- SnTaSe4 [P2/m, No. 10], 2D form, thickness of 2 layers: PBE+D3(BJ) electron work function 5.35 eV
- TiHfB2 [Pmn2_1, No. 31]: PET-OMat-S (machine-learned potential) (remark: without LO-TO splitting) highest optical phonon frequency at Γ 718 1/cm
- GaInP2 [P3m1, No. 156], (11-20) slab, d_slab = 8.0 Å: LAK VBM depth below vacuum 5.78 eV
- half-Heusler SnAuSc, Sb_{Sn}, 1 out of 8: SevenNet-l3i5 (machine-learned potential) ΔE_sub -0.16 eV
- Hg2SSe [P3m1, No. 156]: PBEsol (remark: doubtful: it includes the strain energy of another functional's geometry) formation enthalpy -0.16 eV atom⁻¹
- SiC [P6_3/mmc, No. 194], (10-10) slab, d_slab = 9.9 Å: non-SCC DFTB (tight binding) surface energy σ 1.43 J m-2; vs measured: SiC (phase not stated): mean surface energy 2.8 J/m² (ceramic)
- Janus SnSSe [P3m1, No. 156], 2D form, thickness of 5 layers: PBE+D3(BJ) energy of cleavage 0.37 J m-2
- α-SnSe [Pnma], sheet, 3 layers: rev-vdW-DF2 avg. NN distance r_NN 2.757 Å, vertical height h between the lowest and highest atoms 14.58 Å, average layer-to-layer distance 5.825 Å